First-principles data

HSE06@PBE run on AuAsO3 in C2/c finished: calculated Eg = 2.4 eV